First-principles data

Within PBEsol, the β-NiAl(110) surface (film thickness 10.1 Å) is found to have a near-Fermi-level density of states (DOS, window half-width ≈ 0.2 eV) of 0.507 states/eV per atom.
The (10-10) surface of LiC6 (P6/mmm) (14.9 Å film) was studied in PBEsol, where its near-Fermi-level density of states (DOS, window half-width ≈ 0.2 eV) equals 0.250 states/eV per atom.
the AlB2-type YB2(11-20) surface (film thickness 11.5 Å) was studied in PBEsol, where its near-Fermi-level density of states (DOS, window half-width ≈ 0.2 eV) equals 0.372 states/eV per atom.
The (010) surface of FeB-type LaSi (Pnma) (7.9 Å film) was studied in LDA, where its near-Fermi-level density of states (DOS, window half-width ≈ 0.2 eV) equals 0.794 states/eV per atom.
δ-Ni2Al3 (P-3m1) was studied in LDA, where its near-Fermi-level density of states (DOS, window half-width ≈ 0.2 eV) equals 0.271 states/eV per atom.
Within r2SCAN, Ru2CoCuAl2 (Cmmm) is found to have a near-Fermi-level density of states (DOS, window half-width ≈ 0.2 eV) of 0.705 states/eV per atom, a degree of spin polarisation around E_F of -30.80 % and a maximum site-projected spin moment of 1.666 μB.
the MgAl(001) surface (P2/m) (film thickness 15.1 Å) was studied in PBEsol, where its near-Fermi-level density of states (DOS, window half-width ≈ 0.2 eV) equals 0.389 states/eV per atom.
the rock-salt MnO(001) surface (film thickness 8.7 Å) was studied in PBEsol (remark: not the ground state), where its near-Fermi-level density of states (DOS, window half-width ≈ 0.2 eV) equals 0.359 states/eV per atom, its degree of spin polarisation around E_F equals 25.80 % and its maximum site-projected spin moment equals 4.277 μB.
Within PBEsol, the L12 TiPt3(111) surface (Pm-3m) (film thickness 4.5 Å) is found to have a near-Fermi-level density of states (DOS, window half-width ≈ 0.2 eV) of 1.139 states/eV per atom.
Within r2SCAN, the (110) surface of TiFe (Pm-3m) (12.4 Å film) (remark: doubtful) is found to have a near-Fermi-level density of states (DOS, window half-width ≈ 0.2 eV) of 0.580 states/eV per atom.
the Ti2ZrCN2(11-20) surface (P3m1) (film thickness 4.6 Å) was studied in PBEsol, where its near-Fermi-level density of states (DOS, window half-width ≈ 0.2 eV) equals 0.363 states/eV per atom.
the Ca2N(11-20) surface (R-3m) (film thickness 5.3 Å) was studied in r2SCAN, where its near-Fermi-level density of states (DOS, window half-width ≈ 0.2 eV) equals 0.575 states/eV per atom.
the Be2MnCo(110) surface (Fm-3m) (film thickness 7.4 Å) was studied in optB88-vdW, where its near-Fermi-level density of states (DOS, window half-width ≈ 0.2 eV) equals 0.629 states/eV per atom, its degree of spin polarisation around E_F equals -14.62 % and its maximum site-projected spin moment equals 2.870 μB.
Within PBEsol, the (010) surface of RuIr3O8 (Cmmm) (9.5 Å film) is found to have a near-Fermi-level density of states (DOS, window half-width ≈ 0.2 eV) of 0.734 states/eV per atom.
the body-centered cubic Mo(110) surface (film thickness 13.4 Å) was studied in PBE+rVV10L, where its near-Fermi-level density of states (DOS, window half-width ≈ 0.2 eV) equals 0.826 states/eV per atom.
the TaNb3S8(100) surface (Cmmm) (film thickness 4.2 Å) was studied in WC (remark: doubtful), where its near-Fermi-level density of states (DOS, window half-width ≈ 0.2 eV) equals 0.837 states/eV per atom.
Within PBE, the face-centered cubic Co(110) surface (film thickness 3.7 Å) is found to have a near-Fermi-level density of states (DOS, window half-width ≈ 0.2 eV) of 1.541 states/eV per atom, a degree of spin polarisation around E_F of -80.32 % and a maximum site-projected spin moment of 1.867 μB.
the MnFeAl2(110) surface (P4/mmm) (film thickness 6.1 Å) was studied in PBEsol, where its near-Fermi-level density of states (DOS, window half-width ≈ 0.2 eV) equals 1.126 states/eV per atom, its degree of spin polarisation around E_F equals -51.91 % and its maximum site-projected spin moment equals 2.798 μB.
the AuCu3Sn4(010) surface (C2/m) (film thickness 6.3 Å) was studied in r2SCAN, where its near-Fermi-level density of states (DOS, window half-width ≈ 0.2 eV) equals 0.461 states/eV per atom.
Within r2SCAN, the pyrite-type IrO2(110) surface (film thickness 5.2 Å) (remark: doubtful: the cells may differ in a second way, such as a distortion that only some of them made, so their differences needn't come from the stated change) is found to have a near-Fermi-level density of states (DOS, window half-width ≈ 0.2 eV) of 0.312 states/eV per atom.
Within PBEsol, the AuAg3(001) surface (Pmmn) (film thickness 10.0 Å) (remark: doubtful: the k-mesh, or the interpolation on it, may be too coarse) is found to have a near-Fermi-level density of states (DOS, window half-width ≈ 0.2 eV) of 0.268 states/eV per atom.
Within PBEsol, a (110) film of SiO2 (about 12 Å thick, with Se for the outermost O) (remark: doubtful) is found to have a near-Fermi-level density of states (DOS, window half-width ≈ 0.2 eV) of 0.091 states/eV per atom.
Within PBEsol, the PdPb4(110) surface (Ccce) (film thickness 5.9 Å) (remark: doubtful) is found to have a near-Fermi-level density of states (DOS, window half-width ≈ 0.2 eV) of 0.540 states/eV per atom.
Within r²SCAN+D4, SrZn2Sb2 (P-3m1) (remark: doubtful) is found to have a near-Fermi-level density of states (DOS, window half-width ≈ 0.2 eV) of 0.025 states/eV per atom.